Computed values

According to HSE06-D3(BJ)//r²SCAN+rVV10 with a ωB97M-V cluster correction, the etch step (*C)3SiH + HF(g) → (*C)2SiHF + *CH (HF breaking the Si-C back bond) on H-terminated 4H-SiC(0001) (one H per surface Si atom) (cell area 0.98 nm²) (remark: r2SCAN+rVV10 missed its lab check on barriers; on the hexagonally stacked one of this polytype's two terraces) has an activation energy from the adsorbed state of 2.40 eV, an energy of the transition state with respect to the infinitely separated reactants of 2.30 eV and an Ea,rev of 1.75 eV. According to DFT (r2SCAN), the F-H pair (F(O)–H(i)) in zircon (ZrSiO4) (charge -1, C1 symmetry, atom: the defect's H, with 1 Si as neighbours) has a harmonic zero-point energy difference (H minus D) of 76 meV.